Compound; Space group; Theory; Result
CrMn3P4; Pm; HISS; net moment 1.12 μB per atom
CoSn2; Fddd; PET-OMat-S (machine-learned potential); energy of formation -0.06 eV per atom